{"compound": "amorphous mixed oxide of indium, gallium and zinc in the atomic proportions 2:3:1", "system": "O atom (bonded to 1 In and 2 Ga; 2.75 Å from the defect) at an O vacancy holding one H (charge -1; as H on metal; the missing O was bonded to 2 In and 2 Ga; nearest metals Ga at 1.8 Å, In at 2.4 Å, Ga at 2.5 Å, In at 3.1 Å and In at 3.3 Å)", "method": "r²SCAN", "remark": "not checked against measurements; a learned potential made the glass; it may ionize in a larger cell; metals trap two of the electrons, and in HSE06 such forms are almost never as stable as charge +1; without the cell's charged background, about 0.2 eV higher per unit of positive charge; with the core hole its sign may differ", "initial-state O 1s binding-energy shift (relative to its element's mean in the defect-free film) [eV]": 0.22, "initial-state O 1s binding-energy shift (relative to the same atom without the defect) [eV]": 0.33}
{"compound": "Ga-Zn-O in the amorphous phase (Ga:Zn at. ratio 1:1)", "system": "O atom (bonded to 3 Ga; 2.60 Å from the defect) at an O vacancy (charge +2; the missing O was bonded to 2 Ga and 1 Zn; nearest metals Zn at 2.1 Å, Ga at 2.1 Å, Ga at 2.5 Å, Ga at 3.1 Å and Ga at 3.7 Å)", "method": "r²SCAN", "remark": "not checked against measurements; a learned potential made the glass; includes a lasting rearrangement of the glass; without the cell's charged background, about 0.2 eV higher per unit of positive charge; with the core hole its sign may differ", "initial-state O 1s binding-energy shift (relative to its element's mean in the defect-free film) [eV]": 0.82, "initial-state O 1s binding-energy shift (relative to the same atom without the defect) [eV]": 0.25}
{"compound": "In-Zn-O in the amorphous phase (In:Zn at. ratio 5:1)", "system": "O atom (bonded to 3 In and 1 Zn; 3.00 Å from the defect) at an O vacancy (charge +2; the missing O was bonded to 1 In and 2 Zn; nearest metals Zn at 2.0 Å, Zn at 2.1 Å, In at 2.3 Å, Zn at 3.2 Å and In at 3.6 Å)", "method": "r²SCAN", "remark": "not checked against measurements; a learned potential made the glass; without the cell's charged background, about 0.2 eV higher per unit of positive charge; with the core hole its sign may differ", "initial-state O 1s binding-energy shift (relative to its element's mean in the defect-free film) [eV]": 0.39, "initial-state O 1s binding-energy shift (relative to the same atom without the defect) [eV]": 0.21}
{"compound": "In-Ga-O in the amorphous phase (In:Ga at. ratio 1:5)", "system": "O atom (bonded to 3 Ga; 3.12 Å from the defect) at an O vacancy holding one H (charge +1; as H on metal; the missing O was bonded to 3 Ga; nearest metals Ga at 1.5 Å, Ga at 1.9 Å, Ga at 3.4 Å, Ga at 3.6 Å and Ga at 3.6 Å)", "method": "r²SCAN", "remark": "not checked against measurements; a learned potential made the glass; includes a lasting rearrangement of the glass; without the cell's charged background, about 0.2 eV higher per unit of positive charge; with the core hole its sign may differ", "initial-state O 1s binding-energy shift (relative to its element's mean in the defect-free film) [eV]": 0.16, "initial-state O 1s binding-energy shift (relative to the same atom without the defect) [eV]": 0.07}
{"compound": "Ga-Zn-O in the amorphous phase (Ga:Zn at. ratio 1:5)", "system": "O atom (bonded to 4 Zn; 2.90 Å from the defect) at an O vacancy holding one H (charge +1; as H on metal; the missing O was bonded to 4 Zn; nearest metals Zn at 1.6 Å, Zn at 2.0 Å, Zn at 2.1 Å, Zn at 2.9 Å and Zn at 3.5 Å)", "method": "r²SCAN", "remark": "not checked against measurements; a learned potential made the glass; without the cell's charged background, about 0.2 eV higher per unit of positive charge; with the core hole its sign may differ", "initial-state O 1s binding-energy shift (relative to its element's mean in the defect-free film) [eV]": -0.16, "initial-state O 1s binding-energy shift (relative to the same atom without the defect) [eV]": -0.22}
{"compound": "amorphous mixed oxide of indium, gallium and zinc in the atomic proportions 1:4:1", "system": "O atom (bonded to 3 Ga; 3.96 Å from the defect) at interstitial H (charge -1; as a hydroxyl; nearest metals Ga at 2.2 Å, Ga at 2.7 Å, Ga at 2.7 Å, Ga at 2.8 Å and In at 3.0 Å)", "method": "r²SCAN", "remark": "not checked against measurements; a learned potential made the glass; metals trap two of the electrons, and in HSE06 such forms are almost never as stable as charge +1; includes a lasting rearrangement of the glass; without the cell's charged background, about 0.2 eV higher per unit of positive charge; with the core hole its sign may differ", "initial-state O 1s binding-energy shift (relative to its element's mean in the defect-free film) [eV]": 0.91, "initial-state O 1s binding-energy shift (relative to the same atom without the defect) [eV]": 0.57}
{"compound": "In-Ga-O in the amorphous phase (In:Ga at. ratio 1:1)", "system": "O atom (bonded to 3 In and 1 Ga; 3.83 Å from the defect) at interstitial H (charge -1; as a hydroxyl; nearest metals Ga at 2.6 Å, In at 2.7 Å, In at 2.9 Å, In at 2.9 Å and Ga at 2.9 Å)", "method": "r²SCAN", "remark": "not checked against measurements; a learned potential made the glass; metals trap two of the electrons, and in HSE06 such forms are almost never as stable as charge +1; without the cell's charged background, about 0.2 eV higher per unit of positive charge; with the core hole its sign may differ", "initial-state O 1s binding-energy shift (relative to its element's mean in the defect-free film) [eV]": 0.36, "initial-state O 1s binding-energy shift (relative to the same atom without the defect) [eV]": 0.01}
{"compound": "Ga-Zn-O in the amorphous phase (Ga:Zn at. ratio 2:1)", "system": "O atom (bonded to 3 Ga and 1 Zn; 2.88 Å from the defect) at an O vacancy (charge 0; the missing O was bonded to 2 Ga and 2 Zn; nearest metals Ga at 1.6 Å, Ga at 1.8 Å, Zn at 2.5 Å, Zn at 2.6 Å and Zn at 2.8 Å)", "method": "r²SCAN", "remark": "not checked against measurements; a learned potential made the glass; with the core hole its sign may differ", "initial-state O 1s binding-energy shift (relative to its element's mean in the defect-free film) [eV]": 0.23, "initial-state O 1s binding-energy shift (relative to the same atom without the defect) [eV]": 0.01}
{"compound": "amorphous In-Ga-Zn oxide (In:Ga:Zn = 1:3:2)", "system": "O atom (bonded to 1 Ga and 2 Zn; 2.84 Å from the defect) at interstitial H (charge -1; as H on metal; nearest metals Zn at 1.8 Å, In at 2.0 Å, Zn at 2.0 Å, Ga at 3.1 Å and Zn at 3.6 Å)", "method": "r²SCAN", "remark": "not checked against measurements; a learned potential made the glass; usually not the lowest form at this charge; includes a lasting rearrangement of the glass; without the cell's charged background, about 0.2 eV higher per unit of positive charge; with the core hole its sign may differ", "initial-state O 1s binding-energy shift (relative to its element's mean in the defect-free film) [eV]": -0.26, "initial-state O 1s binding-energy shift (relative to the same atom without the defect) [eV]": 0.02}
{"compound": "Ga-Zn-O in the amorphous phase (Ga:Zn at. ratio 5:1)", "system": "O atom (bonded to 2 Ga and 1 Zn; 1.88 Å from the defect) at interstitial H (charge +1; as a hydroxyl; nearest metals Ga at 2.3 Å, Ga at 2.4 Å, Ga at 2.6 Å, Zn at 2.6 Å and Ga at 3.1 Å)", "method": "r²SCAN", "remark": "not checked against measurements; a learned potential made the glass; without the cell's charged background, about 0.2 eV higher per unit of positive charge; with the core hole its sign may differ", "initial-state O 1s binding-energy shift (relative to its element's mean in the defect-free film) [eV]": 0.37, "initial-state O 1s binding-energy shift (relative to the same atom without the defect) [eV]": 0.32}
{"compound": "In-Zn-O in the amorphous phase (In:Zn at. ratio 1:2)", "system": "O atom (bonded to 2 In and 2 Zn; 2.48 Å from the defect) at an O vacancy holding one H (charge -1; as H on metal; the missing O was bonded to 1 In and 3 Zn; nearest metals Zn at 1.9 Å, Zn at 2.1 Å, In at 2.3 Å, Zn at 2.4 Å and Zn at 2.8 Å)", "method": "r²SCAN", "remark": "not checked against measurements; a learned potential made the glass; it may ionize in a larger cell; metals trap two of the electrons, and in HSE06 such forms are almost never as stable as charge +1; without the cell's charged background, about 0.2 eV higher per unit of positive charge; with the core hole its sign may differ", "initial-state O 1s binding-energy shift (relative to its element's mean in the defect-free film) [eV]": 0.52, "initial-state O 1s binding-energy shift (relative to the same atom without the defect) [eV]": 0.32}
{"compound": "amorphous In-Ga-Zn oxide (In:Ga:Zn = 5:1:6)", "system": "O atom (neighbours Zn at 2.01 Å (which has 4 O), Zn at 2.03 Å (4 O), In at 2.04 Å (5 O), In at 2.18 Å (6 O)), defect-free, quenched sample 7", "method": "r²SCAN", "remark": "not checked against measurements; a learned potential made the glass", "initial-state O 1s binding-energy shift (relative to its element's mean in the defect-free film) [eV]": 0.08}
{"compound": "amorphous mixed oxide of indium, gallium and zinc in the atomic proportions 2:1:3", "system": "O atom (bonded to 1 In, 1 Ga and 2 Zn; 3.27 Å from the defect) at an O vacancy holding one H (charge +1; as H on metal; the missing O was bonded to 1 In, 1 Ga and 2 Zn; nearest metals Zn at 1.8 Å, Zn at 1.9 Å, In at 2.2 Å, Ga at 2.3 Å and Zn at 3.4 Å)", "method": "r²SCAN", "remark": "not checked against measurements; a learned potential made the glass; without the cell's charged background, about 0.2 eV higher per unit of positive charge; with the core hole its sign may differ", "initial-state O 1s binding-energy shift (relative to its element's mean in the defect-free film) [eV]": -0.21, "initial-state O 1s binding-energy shift (relative to the same atom without the defect) [eV]": -0.02}
{"compound": "amorphous mixed oxide of indium, gallium and zinc in the atomic proportions 2:1:2", "system": "O atom (neighbours Zn at 2.04 Å (which has 5 O), Zn at 2.04 Å (5 O), In at 2.11 Å (5 O), In at 2.13 Å (6 O)), defect-free, melt-quenched sample 5", "method": "r²SCAN", "remark": "not checked against measurements; a learned potential made the glass", "initial-state O 1s binding-energy shift (relative to its element's mean in the defect-free film) [eV]": -0.05}
{"compound": "amorphous In-Ga oxide (In:Ga = 1:2)", "system": "O atom (bonded to 1 In and 2 Ga; 3.83 Å from the defect) at interstitial H (charge -1; as a hydroxyl; nearest metals Ga at 2.5 Å, Ga at 2.6 Å, In at 2.6 Å, Ga at 2.8 Å and In at 2.8 Å)", "method": "r²SCAN", "remark": "not checked against measurements; a learned potential made the glass; metals trap two of the electrons, and in HSE06 such forms are almost never as stable as charge +1; includes a lasting rearrangement of the glass; without the cell's charged background, about 0.2 eV higher per unit of positive charge; with the core hole its sign may differ", "initial-state O 1s binding-energy shift (relative to its element's mean in the defect-free film) [eV]": 0.22, "initial-state O 1s binding-energy shift (relative to the same atom without the defect) [eV]": 0.01}
{"compound": "amorphous mixed oxide of indium, gallium and zinc in the atomic proportions 4:2:3", "system": "O atom (bonded to 4 Zn; 3.37 Å from the defect) at an O vacancy with one H 2.7 Å away (charge -1; as H on metal; the missing O was bonded to 1 In, 1 Ga and 1 Zn; the metals nearest to the vacant site are Zn at 1.8 Å, In at 1.8 Å, In at 2.8 Å, In at 2.9 Å and Ga at 3.1 Å)", "method": "r²SCAN", "remark": "not checked against measurements; a learned potential made the glass; metals trap two of the electrons, and in HSE06 such forms are almost never as stable as charge +1; without the cell's charged background, about 0.2 eV higher per unit of positive charge; with the core hole its sign may differ", "initial-state O 1s binding-energy shift (relative to its element's mean in the defect-free film) [eV]": -0.28, "initial-state O 1s binding-energy shift (relative to the same atom without the defect) [eV]": 0.10}